DFT results

Pt3Ni2CuAl6 [Cmmm]
functional: LDA (VWN)
density of states within about 0.4 eV of the Fermi level: 0.348 states/eV per atom

ordered PbSe₀.₅Te₀.₅ [P3̄m1]
functional: DFT (PBEsol)
formation energy: -0.30 eV per atom